Simulation summary

We ran r2SCAN+rVV10 on the (001) surface of Ti₂Au (I4/mmm, No. 139) (22.3 Å film) (remark: doubtful: it includes the strain energy of another functional's geometry) and found that its surface energy γ is 3.2 J m⁻².